Simulation summary

Ni₃Pt [P4/mmm], (110) surface plane, film thickness 5.6 Å
functional: DFT (PBEsol)
specific surface energy: 2.44 J/m^2